DFT results

With optB88-vdW, we obtain for ZnPdSr (#62) an electronic DOS in a window of about ±0.4 eV centered on the Fermi energy of 0.407 states/eV per atom.